Cu (Fm$\bar{3}$m, No. 225), Rh-F complex formed by replacing two Cu atoms with one Rh and one F, 108-site cell, d = 2.93 Å (sites 2.53 Å apart), no host neighbours in common; r2SCAN meta-GGA; change in relaxation volume upon pair formation -0.2 Å3; maximum host-atom displacement 0.08 Å; q$_{Bader}$(Rh) -0.38 e; minimum Rh-Cu distance 2.55 Å; Rh off-site displacement 0.03 Å; q$_{Bader}$(F) -0.75 e
Mo (Im$\bar{3}$m, No. 229), Ti_Mo + B_i defect complex, 108-site supercell, pair separation 1.98 Å, 4 common host neighbors, B coordinated by 5 Mo; r2SCAN meta-GGA; change in relaxation volume upon pair formation -0.8 Å3; maximum host-atom displacement 0.41 Å; q$_{Bader}$(Ti) 1.19 e; minimum Ti-Mo distance 2.60 Å; Ti off-site displacement 0.41 Å; q$_{Bader}$(B) -1.12 e
Nb (Im$\bar{3}$m, No. 229), H-O interstitial pair, separated by 3.74 Å, 1 host atom adjacent to both, 4 Nb around H, 6 Nb around O, 108-site supercell; r2SCAN meta-GGA; change in relaxation volume upon pair formation -0.1 Å3; maximum host-atom displacement 0.41 Å; q$_{Bader}$(H) -0.68 e; minimum H-Nb distance 1.90 Å; q$_{Bader}$(O) -1.38 e; minimum O-Nb distance 2.06 Å
RuAl (Pm-3m), Ti-O pair (Ti on Al's site and interstitial O), CsCl type structure, 108-site supercell, 1.92 Å apart, sharing no host neighbours, O beside 1 Al; r2SCAN meta-GGA; change in relaxation volume upon pair formation 0.4 Å3; maximum host-atom displacement 0.42 Å; q$_{Bader}$(Ti) 1.48 e; minimum Ti-Ru distance 2.49 Å; Ti off-site displacement 0.29 Å; q$_{Bader}$(O) -1.29 e
NiSi (Pnma), F-O pair (F off-centre on a vacant Si site and O off-centre on a vacant Ni site), MnP type structure, 96-site supercell, 2.45 Å apart, on lattice sites 2.31 Å apart, sharing no host neighbours, F beside 3 Ni, O beside 2 Si; r2SCAN meta-GGA; change in relaxation volume upon pair formation 0.4 Å3; maximum host-atom displacement 0.17 Å; q$_{Bader}$(F) -0.72 e; minimum F-Ni distance 1.98 Å; F off-site displacement 0.70 Å; q$_{Bader}$(O) -1.62 e
Co (Fm$\bar{3}$m, No. 225), Ti_Co + N_i defect complex, 3.92 Å pair in a 108-site cell, 1 host atom common to both first shells, N–Co coordination number 6; r2SCAN meta-GGA; change in relaxation volume upon pair formation -0.1 Å3; maximum host-atom displacement 0.12 Å; q$_{Bader}$(Ti) 1.32 e; minimum Ti-Co distance 2.45 Å; Ti off-site displacement 0.01 Å; q$_{Bader}$(N) -1.21 e
Rh (Fm$\bar{3}$m, No. 225), interstitial N-N pair, 108-site cell, pair separation 4.66 Å, no common host neighbours, 6 Rh neighbours per N; r2SCAN meta-GGA; change in relaxation volume upon pair formation -0.1 Å3; maximum host-atom displacement 0.11 Å; q$_{Bader}$(N) -0.88 e; minimum N-Rh distance 1.99 Å